Relaxed structures from a DFT study of interstitial O near the interface of amorphous SiO2 on amorphous InGaZnO4

They can include metastable forms and reference structures, such as a clean host or a free molecule. Learned potentials proposed many of the starting structures, and made any amorphous part.

A periodic cell (Ga20In20O151Si35Zn20, charge -1, net moment 1 μB), relaxed in r2SCAN:
246
Lattice="11 0 0 0 11 0 0 0 26.3236" pbc="T T T"
O 6.879 4.569 0.098
Si 9.28 10.096 0.096
O 4.693 10.332 0.107
O 7.588 10.005 0.181
O 9.736 0.584 0.316
O 6.681 1.916 0.38
O 1.547 7.517 0.544
Zn 8.816 2.164 0.594
O 4.605 3.814 0.562
Zn 0.48 5.821 0.556
Ga 6.235 0.189 0.731
O 2.131 2.543 0.72
O 2.042 10.466 0.838
In 5.408 5.842 0.999
O 9.593 6.072 1.021
O 6.717 7.463 1.13
O 9.984 9.108 1.197
Ga 0.897 8.791 1.932
Zn 2.981 3.926 1.981
In 8.691 7.588 1.984
O 9.018 3.301 2.118
In 1.89 1.067 2.221
O 1.072 4.797 2.171
O 6.034 10.836 2.496
O 4.259 5.459 2.696
Zn 4.585 9.443 2.697
Ga 10.666 3.686 2.808
O 2.661 8.522 2.854
O 5.955 2.904 3.109
O 10.888 7.584 3.129
O 0.694 10.297 3.208
O 0.381 2.064 3.254
O 3.112 2.554 3.404
O 3.505 10.979 3.351
Zn 7.836 2.607 3.459
O 8.123 8.609 3.68
Ga 5.54 4.558 3.794
O 6.989 5.704 3.833
Zn 3.632 7.051 3.768
Zn 7.425 10.365 3.83
Zn 0.787 6.011 3.869
In 5.049 1.263 4.029
O 8.533 0.92 4.17
O 5.098 8.286 4.229
Ga 2.236 9.916 4.187
O 10.306 4.687 4.375
In 10.623 0.679 4.657
Zn 6.798 7.454 4.848
In 9.908 8.32 4.867
O 2.363 6.259 4.956
Ga 2.568 2.256 5.168
O 6.211 10.928 5.288
O 1.724 0.609 5.412
O 4.763 4.705 5.444
In 8.361 5.002 5.351
O 7.296 3.222 5.455
O 8.559 6.992 5.81
O 2.597 9.093 5.751
O 4.259 1.934 5.9
Zn 5.027 9.376 5.945
O 10.082 10.06 5.896
O 1.807 3.684 6.028
O 10.099 2.076 6.142
Zn 10.894 3.849 6.128
O 0.153 7.182 6.159
In 7.943 1.293 6.297
Ga 3.099 5.041 6.279
Ga 1.865 7.625 6.58
Ga 5.562 3.57 6.742
O 6.157 7.96 6.874
O 9.492 4.819 7.232
In 2.134 10.604 7.321
O 6.212 1.981 7.53
O 2.961 6.463 7.469
Ga 9.946 6.674 7.507
O 4.28 10.173 7.566
O 6.617 4.917 7.664
Ga 4.703 0.966 7.805
O 3.934 4.04 7.773
O 7.893 10.71 7.833
Ga 7.395 8.87 7.878
Zn 9.904 9.963 7.945
O 0.31 0.26 8.15
Zn 10.588 2.012 8.103
O 9.083 8.16 8.189
O 2.934 1.342 8.314
O 8.661 2.217 8.326
Zn 5.514 6.51 8.258
O 1.615 8.765 8.29
Ga 7.982 3.973 8.573
Ga 2.623 3.123 8.668
O 0.78 3.431 8.791
O 0.281 6.305 8.827
Ga 7.239 1.156 9.263
O 5.476 0.538 9.549
In 2.25 6.999 9.463
O 4.39 7.526 9.517
O 6.775 8.762 9.619
Ga 10.799 4.767 9.693
In 4.822 9.556 9.819
O 6.923 3.036 9.92
O 8.927 4.945 9.861
Zn 0.972 9.633 10.077
O 9.991 9.939 10.105
O 0.847 0.618 10.348
O 3.455 3.032 10.365
Zn 5.243 3.699 10.533
O 6.092 5.632 10.625
O 8.053 0.576 10.916
O 3.172 5.727 10.862
In 8.365 9.024 10.87
O 3.121 10.163 10.895
Ga 10.073 0.658 11.043
In 2.761 1.173 11.122
O 9.826 2.521 11.199
Ga 7.859 5.656 11.247
O 1.421 8.089 11.196
O 0.514 5.012 11.357
Ga 4.705 6.641 11.353
Zn 2.385 4.212 11.713
O 8.825 7.123 11.721
In 7.849 2.608 11.824
O 4.843 8.391 12.086
O 1.517 2.478 12.182
O 5.715 2.518 12.264
Zn 10.808 3.538 12.521
In 0.362 6.806 12.489
O 7.668 4.528 12.686
In 2.805 8.998 12.756
O 7.595 9.313 12.79
O 9.973 10.914 12.797
O 3.576 1.111 13.146
O 4.661 5.739 13.205
Zn 7.991 0.137 13.29
O 5.98 0.112 13.462
Si 5.123 1.504 13.454
Ga 5.82 9.145 13.538
O 2.3 7.001 13.55
Zn 8.574 7.793 13.631
O 10.448 8.393 13.559
O 1.389 10.237 13.639
O 2.519 4.349 13.745
O 10.309 5.431 13.651
Si 10.825 9.959 13.821
O 8.285 1.947 13.945
In 6.026 4.222 13.991
Si 3.236 5.765 14.06
In 2.026 2.268 14.192
O 10.871 2.631 14.245
O 4.158 9.247 14.544
O 6.695 7.797 14.565
O 5.2 2.482 14.731
Si 9.439 2.517 14.964
Si 9.79 5.374 15.161
O 10.173 10.248 15.305
O 8.729 6.62 15.423
O 8.99 4.002 15.457
O 6.417 5.302 15.634
O 3.566 5.874 15.645
Si 7.079 6.726 15.723
O 0.06 5.538 16.143
Si 4.162 9.727 16.104
O 2.104 2.045 16.158
O 9.606 1.616 16.293
O 5.445 10.697 16.254
Si 9.508 0.031 16.547
O 2.838 10.527 16.561
O 7.931 10.699 16.658
O 4.458 3.798 17.08
Si 3.677 5.201 17.11
O 4.4 8.508 17.133
Si 2.579 0.994 17.245
O 6.79 7.343 17.191
Si 6.544 0.24 17.292
O 6.416 1.856 17.406
Si 0.608 5.438 17.641
O 2.163 4.99 17.676
Si 5.061 2.588 17.947
O 10.215 10.655 17.947
O 3.93 1.439 18.037
Si 5.375 7.522 17.961
O 4.525 6.158 18.113
O 0.488 6.929 18.287
O 1.479 0.876 18.425
O 10.671 4.422 18.487
O 6.361 10.631 18.788
Si 0.014 0.599 18.995
O 10.137 1.942 19.224
O 5.427 3.149 19.43
O 5.8 8.13 19.41
O 2.514 8.076 19.593
Si 10.391 3.443 19.738
Si 1.089 7.308 19.725
Si 5.807 9.671 19.95
O 4.25 9.946 20.329
O 3.141 3.976 20.443
O 0.161 10.885 20.426
O 1.317 5.939 20.537
O 9.13 3.97 20.632
O 0.097 8.27 20.565
O 0.682 3.408 20.709
Si 4.726 3.853 20.684
O 5.271 5.365 20.901
Si 3.255 8.794 20.853
Si 1.776 4.508 21.098
Si 0.531 9.632 21.348
O 6.632 9.882 21.314
O 3.98 7.633 21.733
O 2.106 9.528 21.718
O 4.967 2.997 22.032
Si 4.981 6.417 22.09
Si 8.814 3.94 22.218
O 7.545 2.997 22.52
O 6.418 7.023 22.451
O 1.919 4.719 22.69
O 10.777 9.792 22.747
O 8.495 5.422 22.827
O 8.843 8.045 22.822
Si 6.703 10.399 22.859
O 6.035 0.863 23.032
Si 6.106 2.465 23.04
O 10.145 3.454 22.994
O 8.293 10.611 23.149
Si 7.827 6.855 23.181
O 4.356 5.572 23.35
Si 9.379 9.456 23.433
Si 2.907 5.063 23.91
O 6.041 9.373 23.893
O 5.789 3.025 24.527
Si 10.534 3.471 24.569
O 0.701 2.381 24.817
O 2.951 3.689 24.778
O 2.36 6.346 24.761
O 7.583 6.852 24.796
O 9.629 9.351 25.016
O 2.937 0.926 25.134
O 2.805 9.099 25.104
O 10.875 4.962 25.161
O 9.097 3.206 25.315
Si 2.208 2.382 25.433
In 8.69 5.28 25.723
Si 2.752 7.589 25.741
In 6.222 8.431 25.661
Si 3.105 10.492 25.928
Si 5.924 3.266 26.123
O 4.309 7.307 26.218

A periodic cell (Ga20In20O151Si35Zn20, charge +2), relaxed in r2SCAN:
246
Lattice="11 0 0 0 11 0 0 0 26.3236" pbc="T T T"
O 6.883 4.563 0.043
Si 9.288 10.11 0.113
O 7.597 9.999 0.195
O 4.676 10.307 0.205
O 6.707 1.923 0.431
O 9.736 0.583 0.456
Zn 0.463 5.821 0.536
O 1.543 7.508 0.536
Zn 8.83 2.188 0.61
O 4.629 3.792 0.587
Ga 6.259 0.189 0.733
O 2.138 2.539 0.743
In 5.407 5.835 0.927
O 2.009 10.433 0.852
O 9.563 6.06 0.997
O 6.649 7.504 1.175
O 9.99 9.091 1.198
In 8.645 7.593 1.926
Ga 0.911 8.801 1.877
Zn 3.029 3.918 1.957
In 1.907 1.058 2.213
O 9.091 3.302 2.165
O 1.11 4.806 2.171
O 6.078 10.859 2.517
Zn 4.621 9.44 2.612
O 4.324 5.47 2.695
Ga 10.741 3.689 2.834
O 2.718 8.512 2.823
O 10.957 7.577 3.115
O 6.027 2.931 3.178
O 0.718 10.283 3.231
O 0.478 2.091 3.333
O 3.525 10.985 3.329
O 3.172 2.586 3.439
Zn 7.886 2.602 3.454
Zn 3.69 7.056 3.727
O 8.17 8.605 3.683
Ga 5.595 4.604 3.787
Zn 0.867 6.019 3.822
Zn 7.468 10.369 3.828
O 7.064 5.721 3.902
In 5.075 1.264 3.982
Ga 2.289 9.87 4.139
O 8.58 0.939 4.196
O 5.15 8.305 4.223
O 10.427 4.652 4.457
In 10.675 0.678 4.659
Zn 6.858 7.483 4.849
In 9.977 8.325 4.813
O 2.432 6.24 4.954
Ga 2.595 2.262 5.167
In 8.484 5.032 5.343
O 6.261 10.959 5.297
O 1.755 0.63 5.444
O 4.826 4.693 5.466
O 7.38 3.266 5.552
O 2.652 9.1 5.731
O 4.304 1.928 5.891
O 8.636 7.026 5.881
Zn 5.069 9.385 5.894
O 10.103 10.061 5.877
O 10.173 2.018 6.239
Zn 10.959 3.806 6.226
O 0.199 7.22 6.164
In 8.008 1.293 6.293
O 1.934 3.624 6.27
Ga 3.191 5.058 6.28
Ga 1.933 7.605 6.519
Ga 5.734 3.602 6.702
O 6.24 8.022 6.901
O 9.54 4.847 7.295
In 2.126 10.611 7.293
O 6.267 1.956 7.535
O 2.955 6.423 7.483
Ga 9.962 6.753 7.493
O 4.329 10.198 7.516
Ga 4.691 1.015 7.597
O 6.652 4.953 7.741
O 4.108 4.015 7.899
Ga 7.475 8.95 7.897
Zn 10.029 9.984 7.853
O 7.957 10.777 7.874
Zn 10.595 1.864 8.201
O 2.973 1.348 8.299
Zn 5.657 6.649 8.3
O 9.168 8.27 8.278
O 1.662 8.777 8.251
O 0.419 0.156 8.428
O 8.699 2.257 8.414
Ga 2.565 3.12 8.513
Ga 8.055 4.008 8.584
O 0.74 3.39 8.834
O 0.258 6.356 8.862
Ga 7.216 1.217 9.216
In 2.206 7.086 9.424
O 4.356 7.569 9.478
O 5.386 0.589 9.561
Ga 10.779 4.79 9.641
O 6.782 8.853 9.62
In 4.766 9.556 9.648
Zn 5.131 4.125 9.727
O 6.797 3.106 9.883
O 8.926 4.952 9.927
Zn 1.073 9.864 10.062
O 3.425 3.173 10.286
O 6.071 5.825 10.479
O 10.162 10.105 10.51
O 3.14 5.774 10.753
O 3.047 10.308 10.771
O 7.962 0.57 10.889
In 3.817 1.248 10.94
In 8.355 9.167 10.905
O 0.852 1.048 11.078
Ga 7.788 5.709 11.218
O 1.417 8.195 11.192
O 0.498 4.965 11.346
Ga 4.639 6.682 11.346
Ga 9.875 0.739 11.392
O 9.641 2.579 11.393
Zn 2.337 4.217 11.503
O 8.765 7.183 11.695
O 1.574 1.91 11.784
In 7.569 2.59 11.807
O 5.52 2.055 12.123
O 4.714 8.418 12.099
In 0.288 6.872 12.406
Zn 10.488 3.823 12.588
O 7.46 4.537 12.617
In 2.707 9.045 12.774
O 7.51 9.359 12.846
O 4.52 5.642 13.105
O 9.781 10.984 13.136
O 3.487 1.011 13.217
O 2.383 4.125 13.466
O 2.172 6.857 13.479
Si 5.044 1.41 13.565
O 10.19 5.509 13.624
Zn 8.501 7.79 13.617
O 10.379 8.4 13.553
Ga 5.706 9.06 13.59
O 5.871 0.013 13.737
Zn 7.837 0.1 13.661
O 1.274 10.299 13.67
O 8.156 1.995 13.945
Si 3.067 5.571 13.93
Si 10.738 9.93 13.972
In 1.863 2.034 14.133
O 10.82 2.589 14.061
In 5.937 4.332 14.055
O 6.614 7.648 14.456
O 4.021 9.172 14.565
O 5.2 2.546 14.662
Si 9.41 2.485 14.896
Si 9.749 5.41 15.183
O 9.028 3.981 15.403
O 3.437 5.555 15.5
O 8.669 6.631 15.455
O 10.207 10.063 15.51
O 6.401 5.276 15.734
Si 7.02 6.725 15.747
O 2.086 2.059 16.094
O 0.033 5.569 16.123
Si 4.002 9.674 16.137
O 9.662 1.536 16.166
O 5.318 10.588 16.314
O 2.692 10.527 16.52
O 7.832 10.742 16.474
Si 9.437 10.991 16.591
O 4.389 3.684 17.072
Si 3.589 5.069 17.051
O 6.647 7.463 17.119
O 4.179 8.439 17.148
Si 2.452 0.992 17.227
Si 6.466 0.158 17.282
O 6.29 1.761 17.422
Si 0.56 5.45 17.647
O 2.088 4.921 17.65
Si 5.23 7.492 17.935
Si 4.954 2.502 17.998
O 4.465 6.077 17.974
O 3.786 1.381 18.074
O 9.948 10.713 18.081
O 1.258 0.912 18.299
O 0.514 6.947 18.27
O 10.573 4.476 18.481
O 6.421 10.498 18.756
Si 10.862 0.664 19.038
O 10.008 2.02 19.265
O 5.681 8.054 19.389
O 5.345 3.095 19.454
O 2.536 8.059 19.611
Si 1.089 7.332 19.724
Si 10.307 3.52 19.763
Si 5.8 9.594 19.942
O 4.261 9.95 20.318
O 3.086 3.983 20.438
O 0.095 8.337 20.509
O 0.142 10.965 20.451
O 1.269 5.967 20.557
O 0.624 3.446 20.691
Si 4.667 3.854 20.695
O 9.086 4.084 20.691
O 5.212 5.373 20.878
Si 3.257 8.809 20.864
Si 1.73 4.527 21.101
Si 0.524 9.678 21.33
O 6.639 9.78 21.3
O 2.1 9.569 21.695
O 3.986 7.665 21.769
O 4.922 3.027 22.059
Si 4.963 6.417 22.088
Si 8.79 3.955 22.276
O 6.425 6.978 22.448
O 7.51 3.02 22.542
O 1.89 4.699 22.698
O 10.768 9.797 22.731
Si 6.684 10.377 22.822
O 6.015 0.845 22.917
O 8.844 8.037 22.869
Si 6.074 2.444 23.02
O 10.129 3.421 23.009
O 8.497 5.402 23.013
O 8.268 10.6 23.138
Si 7.808 6.868 23.228
O 4.338 5.569 23.35
Si 9.377 9.472 23.43
Si 2.89 5.054 23.903
O 6.002 9.399 23.897
O 5.76 2.922 24.544
Si 10.546 3.437 24.574
O 0.711 2.351 24.839
O 2.948 3.693 24.801
O 2.334 6.336 24.754
O 7.542 6.905 24.844
O 9.657 9.428 25.017
O 2.811 9.097 25.111
O 2.959 0.918 25.184
O 10.879 4.934 25.165
O 9.111 3.18 25.335
Si 2.22 2.376 25.446
In 8.697 5.281 25.644
Si 2.741 7.577 25.72
In 6.19 8.449 25.653
Si 3.099 10.473 25.951
Si 5.935 3.242 26.113
O 4.298 7.295 26.197

A periodic cell (Ga20In20O151Si35Zn20), relaxed in r2SCAN:
246
Lattice="11 0 0 0 11 0 0 0 26.3236" pbc="T T T"
O 6.87 4.568 0.029
Si 9.3 10.106 0.1
O 7.605 9.996 0.17
O 4.697 10.318 0.17
O 9.735 0.586 0.408
O 6.702 1.921 0.403
O 1.549 7.502 0.541
Zn 8.832 2.184 0.636
O 4.622 3.79 0.581
Zn 0.469 5.81 0.573
Ga 6.271 0.188 0.735
O 2.139 2.535 0.747
O 2.031 10.447 0.852
In 5.415 5.831 0.957
O 9.574 6.068 1.009
O 6.679 7.487 1.169
O 10 9.088 1.182
Ga 0.92 8.785 1.911
Zn 3.017 3.92 1.987
In 8.675 7.595 1.961
In 1.916 1.055 2.233
O 9.075 3.31 2.174
O 1.104 4.796 2.189
O 6.101 10.848 2.509
O 4.324 5.454 2.7
Zn 4.652 9.43 2.659
O 2.716 8.507 2.824
Ga 10.729 3.674 2.852
O 10.936 7.566 3.119
O 6.027 2.918 3.166
O 0.729 10.27 3.236
O 0.45 2.06 3.315
O 3.55 10.975 3.319
O 3.163 2.567 3.437
Zn 7.894 2.599 3.495
Zn 3.686 7.052 3.746
O 8.177 8.612 3.693
Ga 5.604 4.588 3.797
O 7.067 5.714 3.889
Zn 0.839 6.012 3.887
Zn 7.477 10.374 3.858
In 5.091 1.255 4.005
O 8.593 0.932 4.23
O 5.16 8.282 4.215
Ga 2.305 9.879 4.152
O 10.418 4.636 4.463
In 10.687 0.67 4.699
In 9.98 8.337 4.843
O 2.441 6.224 4.946
Zn 6.863 7.475 4.867
Ga 2.617 2.26 5.187
O 6.244 10.937 5.296
O 1.788 0.61 5.421
In 8.479 5.027 5.354
O 7.383 3.255 5.537
O 4.83 4.692 5.464
O 2.707 9.08 5.717
O 4.326 1.937 5.897
O 8.639 7.021 5.866
Zn 5.054 9.378 5.912
O 10.139 10.051 5.922
O 0.214 7.171 6.129
O 1.932 3.639 6.215
In 8.039 1.303 6.337
O 10.193 2.022 6.256
Zn 10.972 3.809 6.268
Ga 3.193 5.059 6.294
Ga 1.932 7.62 6.553
Ga 5.723 3.603 6.715
O 6.247 8.025 6.886
O 9.538 4.846 7.28
In 2.155 10.601 7.299
O 6.279 1.97 7.544
O 2.96 6.421 7.489
Ga 9.979 6.74 7.491
O 4.338 10.214 7.543
Ga 4.702 1.029 7.654
O 6.664 4.96 7.72
O 4.105 4.019 7.89
Ga 7.481 8.966 7.876
O 7.952 10.786 7.886
Zn 10.077 9.957 7.965
Zn 10.624 1.861 8.237
O 1.639 8.746 8.174
O 2.967 1.373 8.27
Zn 5.666 6.674 8.325
O 9.158 8.245 8.256
O 0.476 0.171 8.397
O 8.711 2.258 8.427
Ga 2.58 3.131 8.576
Ga 8.055 4.012 8.588
O 0.747 3.434 8.784
O 0.263 6.36 8.855
Ga 7.21 1.242 9.265
In 2.198 7.139 9.444
O 4.355 7.618 9.469
O 5.374 0.639 9.589
O 6.8 8.852 9.602
Zn 5.137 4.138 9.745
Ga 10.787 4.799 9.662
In 4.804 9.593 9.698
O 6.809 3.143 9.89
O 8.926 4.991 9.896
Zn 1.099 10.053 10.165
O 3.464 3.19 10.292
O 10.101 10.14 10.343
O 6.085 5.865 10.458
O 3.131 5.808 10.75
O 3.091 10.312 10.79
O 7.965 0.637 10.934
In 8.406 9.128 10.86
O 0.826 0.988 11.037
In 3.734 1.281 11.036
Ga 7.805 5.722 11.213
O 1.388 8.273 11.199
Ga 9.938 0.808 11.289
O 0.514 5.002 11.338
Ga 4.632 6.705 11.327
O 9.651 2.654 11.387
Zn 2.367 4.22 11.557
O 8.845 7.16 11.687
O 1.545 1.994 11.841
In 7.601 2.652 11.828
O 4.728 8.434 12.095
O 5.54 2.09 12.166
In 0.285 6.878 12.384
Zn 10.671 3.753 12.603
O 7.415 4.596 12.626
O 7.504 9.302 12.742
In 2.721 9.063 12.763
O 9.814 10.966 13.022
O 4.515 5.701 13.117
O 3.576 0.892 13.224
Zn 7.866 0.116 13.408
O 2.359 4.208 13.488
O 2.171 6.942 13.482
Si 5.095 1.376 13.591
O 10.231 5.486 13.618
Zn 8.509 7.805 13.595
O 10.406 8.409 13.568
Ga 5.733 9.087 13.568
O 1.268 10.36 13.731
O 5.948 10.995 13.764
O 8.142 1.996 13.921
Si 3.043 5.627 13.922
Si 10.707 9.955 13.941
In 1.726 1.622 13.983
In 5.866 4.308 14.024
O 10.794 2.537 14.112
O 6.635 7.738 14.518
O 4.019 9.18 14.561
O 5.235 2.506 14.703
Si 9.364 2.484 14.891
Si 9.746 5.394 15.151
O 9.002 3.986 15.398
O 8.67 6.622 15.424
O 3.415 5.649 15.509
O 10.14 10.12 15.464
O 6.367 5.297 15.677
Si 7.025 6.726 15.732
O 2.147 1.935 15.912
O 0.008 5.553 16.13
Si 4 9.65 16.132
O 9.553 1.56 16.202
O 5.273 10.618 16.331
Si 9.384 0.003 16.588
O 2.669 10.441 16.584
O 7.798 10.692 16.578
O 4.369 3.707 17.029
Si 3.576 5.099 17.026
Si 2.447 0.975 17.141
O 4.232 8.41 17.128
O 6.691 7.391 17.163
Si 6.424 0.167 17.301
O 6.275 1.774 17.427
Si 0.546 5.424 17.636
O 2.082 4.923 17.652
Si 4.922 2.518 17.949
Si 5.259 7.461 17.936
O 3.753 1.402 18.021
O 4.457 6.065 17.999
O 9.977 10.7 18.052
O 1.232 1.01 18.202
O 0.472 6.916 18.279
O 10.583 4.435 18.488
O 6.335 10.533 18.791
Si 10.888 0.664 18.987
O 10.002 1.984 19.299
O 5.294 3.103 19.419
O 5.674 8.05 19.397
O 2.495 8.021 19.621
Si 1.039 7.309 19.728
Si 10.313 3.489 19.772
Si 5.753 9.588 19.954
O 4.211 9.912 20.347
O 0.256 10.948 20.375
O 3.079 4.038 20.46
O 0.048 8.332 20.496
O 1.197 5.96 20.592
O 0.629 3.423 20.707
Si 4.66 3.854 20.681
O 9.089 4.059 20.693
O 5.255 5.351 20.886
Si 3.223 8.754 20.879
Si 1.706 4.532 21.122
Si 0.512 9.668 21.304
O 6.596 9.778 21.312
O 2.065 9.486 21.734
O 3.969 7.61 21.764
O 4.917 3.002 22.03
Si 4.971 6.387 22.093
Si 8.784 3.945 22.278
O 7.501 3.008 22.539
O 6.417 6.978 22.466
O 1.87 4.703 22.717
O 10.711 9.855 22.671
Si 6.647 10.366 22.836
O 5.987 0.839 22.937
O 8.839 8.039 22.853
Si 6.059 2.44 23.018
O 10.12 3.418 23.021
O 8.491 5.403 22.98
Si 7.812 6.864 23.228
O 8.228 10.594 23.151
O 4.339 5.532 23.344
Si 9.357 9.48 23.419
Si 2.886 5.049 23.914
O 5.973 9.377 23.901
O 5.743 2.938 24.53
Si 10.539 3.444 24.59
O 0.705 2.354 24.842
O 2.941 3.688 24.804
O 2.353 6.346 24.751
O 7.564 6.903 24.842
O 9.673 9.427 24.995
O 2.817 9.097 25.119
O 2.956 0.919 25.171
O 10.886 4.938 25.175
O 9.105 3.189 25.348
Si 2.213 2.372 25.456
In 8.7 5.281 25.683
Si 2.749 7.579 25.735
In 6.197 8.446 25.671
Si 3.112 10.48 25.954
Si 5.925 3.243 26.107
O 4.307 7.291 26.209

A periodic cell (Ga20In20O151Si35Zn20, charge +2, net moment 2 μB), relaxed in r2SCAN:
246
Lattice="11 0 0 0 11 0 0 0 26.3236" pbc="T T T"
O 6.846 4.546 0.064
Si 9.24 10.11 0.141
O 7.547 9.995 0.214
O 4.558 10.319 0.346
O 6.638 1.911 0.381
O 9.69 0.577 0.495
O 1.502 7.494 0.538
Zn 8.764 2.183 0.632
O 4.567 3.795 0.554
Zn 0.436 5.804 0.568
Ga 6.216 0.186 0.741
O 2.016 2.568 0.704
O 1.854 10.44 0.792
In 5.395 5.826 0.942
O 9.551 6.012 1.088
O 6.719 7.438 1.167
O 9.937 9.066 1.205
Zn 2.959 3.95 1.893
Ga 0.812 8.826 1.865
In 8.674 7.565 2.052
In 1.727 1.082 2.151
O 9.058 3.193 2.249
O 1.04 4.813 2.234
Zn 4.457 9.515 2.418
O 6.061 10.934 2.537
O 4.295 5.468 2.684
O 2.505 8.549 2.808
Ga 10.652 3.724 2.923
O 3.397 0.02 3.172
O 6.05 3.002 3.168
O 10.808 7.585 3.163
O 0.609 10.376 3.184
O 3.137 2.61 3.31
O 0.502 2.183 3.515
Zn 7.867 2.576 3.599
Zn 3.541 7.078 3.575
In 4.935 1.35 3.77
Ga 5.571 4.641 3.805
O 8.109 8.637 3.814
O 7.082 5.74 3.938
Zn 0.757 6.033 3.881
O 5.011 8.34 3.933
Zn 7.248 10.37 3.994
Ga 2.192 9.953 4.114
O 8.496 0.848 4.377
O 10.274 4.695 4.54
Zn 6.631 7.496 4.644
In 10.638 0.659 4.708
O 2.396 6.261 4.902
In 9.945 8.322 4.924
Ga 2.487 2.328 5.016
O 5.786 10.986 5.321
O 1.83 0.629 5.38
O 4.857 4.811 5.497
In 8.351 5.147 5.533
O 7.353 3.268 5.641
O 4.311 2.17 5.699
O 2.668 9.082 5.657
Zn 4.812 9.191 5.763
O 10.699 9.931 5.93
O 1.888 3.663 6.147
Zn 10.918 3.797 6.247
Ga 3.162 5.058 6.212
O 0.197 7.06 6.188
O 8.603 7.189 6.179
O 10.186 1.977 6.34
In 8.04 1.348 6.431
Ga 1.921 7.594 6.467
O 6.095 7.876 6.592
Ga 5.644 3.571 6.711
Ga 4.747 0.812 6.936
O 8.169 10.416 7.315
In 2.05 10.571 7.252
O 9.495 4.832 7.4
O 2.954 6.406 7.424
Ga 7.639 8.615 7.394
O 4.315 10.093 7.481
O 6.164 1.819 7.589
Ga 10.105 6.684 7.643
O 6.669 4.929 7.745
Zn 10.056 9.952 7.81
O 4.071 3.972 7.894
O 3.113 1.247 8.015
O 1.668 8.681 8.195
Zn 10.567 1.799 8.288
Zn 5.784 6.721 8.292
O 9.284 8.169 8.442
O 8.573 2.164 8.485
Ga 2.607 2.926 8.461
O 0.437 0.107 8.572
Ga 8.068 4.019 8.611
O 0.778 3.327 8.723
O 0.327 6.222 9.022
O 6.79 8.605 9.124
Ga 6.977 1.426 9.347
In 2.335 6.946 9.375
O 4.39 7.54 9.485
In 4.84 9.518 9.455
Zn 4.952 4.21 9.699
Ga 10.904 4.613 9.77
O 5.592 0.372 9.94
Zn 1.096 9.666 9.94
O 6.657 3.217 9.953
O 9.036 4.568 10.133
O 3.265 2.893 10.293
In 8.377 8.678 10.444
O 6.347 5.996 10.496
O 10.14 9.8 10.515
O 3.553 5.505 10.556
O 3.049 10.2 10.751
O 10.475 2.102 10.876
O 8.089 0.921 11.039
In 3.901 1.083 10.982
O 1.508 8.056 11.105
Ga 9.844 0.352 11.334
O 0.818 2.114 11.251
Ga 7.94 5.589 11.297
Ga 4.822 6.683 11.294
O 0.688 4.858 11.432
Zn 2.608 4.199 11.556
O 9.039 7.017 11.625
O 1.171 0.942 11.704
In 7.473 2.726 11.907
O 4.753 8.364 12.085
O 5.452 2.154 12.208
In 0.243 6.855 12.257
O 7.477 9.255 12.382
In 2.771 8.957 12.681
O 7.449 4.587 12.764
O 4.568 5.707 13.137
O 9.828 10.881 13.141
Zn 7.815 0.068 13.153
O 3.498 0.972 13.259
Zn 0.481 4.07 13.279
O 2.19 6.954 13.443
Zn 8.506 7.887 13.413
O 2.421 4.279 13.501
Ga 5.776 9.071 13.477
Si 5.059 1.384 13.614
O 10.395 8.306 13.557
O 5.936 10.993 13.629
O 10.321 5.544 13.682
O 8.279 1.96 13.765
O 1.271 10.177 13.796
O 10.957 2.381 13.945
Si 3.113 5.719 13.947
Si 10.693 9.805 14.026
In 5.849 4.318 14.163
In 1.741 1.186 14.356
O 6.824 7.818 14.446
O 4.097 9.195 14.528
Si 9.498 2.408 14.756
O 5.3 2.457 14.761
Si 9.794 5.401 15.21
O 9.174 3.903 15.302
O 3.448 5.707 15.524
O 8.725 6.58 15.54
O 10.162 9.946 15.543
O 6.374 5.422 15.707
Si 7.103 6.819 15.737
O 9.715 1.447 16.026
O 1.995 2.055 16.129
O 0.093 5.525 16.141
Si 4.079 9.725 16.085
O 5.359 10.682 16.29
O 2.755 10.625 16.401
O 7.85 10.748 16.621
Si 9.441 10.956 16.596
O 4.426 3.772 17.016
Si 3.626 5.166 17.056
O 6.68 7.572 17.092
O 4.21 8.534 17.152
Si 6.47 0.229 17.324
Si 2.494 1.029 17.267
O 6.336 1.841 17.431
O 2.144 4.983 17.685
Si 0.598 5.465 17.67
Si 5.274 7.577 17.924
O 3.838 1.466 18.042
Si 4.997 2.6 17.965
O 4.517 6.158 17.975
O 10.059 10.706 18.048
O 0.494 6.969 18.271
O 1.386 0.818 18.4
O 10.621 4.479 18.493
O 6.33 10.607 18.809
Si 10.928 0.641 19.049
O 10.092 2.014 19.191
O 5.347 3.205 19.419
O 5.705 8.124 19.387
O 2.497 8.066 19.632
Si 1.044 7.35 19.739
Si 10.344 3.5 19.752
Si 5.756 9.651 19.977
O 4.206 9.961 20.341
O 3.089 4.075 20.435
O 0.052 8.356 20.523
O 0.111 10.975 20.49
O 9.084 4.012 20.644
O 1.198 5.976 20.562
O 0.644 3.435 20.705
Si 4.668 3.915 20.689
O 5.246 5.414 20.907
Si 3.216 8.811 20.89
Si 1.715 4.557 21.11
O 6.578 9.812 21.347
Si 0.487 9.683 21.366
O 2.06 9.559 21.73
O 3.953 7.667 21.782
O 4.901 3.03 22.017
Si 4.95 6.441 22.12
Si 8.762 3.952 22.229
O 7.481 3.022 22.509
O 6.38 7.047 22.515
O 1.868 4.738 22.702
O 10.736 9.816 22.765
O 8.466 5.431 22.859
O 8.814 8.065 22.867
Si 6.644 10.402 22.873
O 5.971 0.868 22.953
Si 6.043 2.468 23.006
O 10.082 3.443 23.006
Si 7.808 6.864 23.204
O 8.232 10.623 23.16
O 4.323 5.562 23.357
Si 9.338 9.491 23.453
Si 2.875 5.05 23.912
O 5.971 9.45 23.98
O 5.725 2.987 24.511
Si 10.493 3.442 24.573
O 0.659 2.341 24.784
O 2.912 3.667 24.771
O 2.345 6.321 24.788
O 7.58 6.854 24.828
O 9.601 9.432 25.04
O 2.794 9.086 25.125
O 2.92 0.915 25.191
O 10.844 4.929 25.183
Si 2.155 2.369 25.415
O 9.069 3.179 25.35
In 8.68 5.27 25.736
In 6.257 8.39 25.664
Si 2.724 7.571 25.751
Si 3.015 10.471 25.968
Si 5.881 3.246 26.093
O 4.288 7.318 26.25
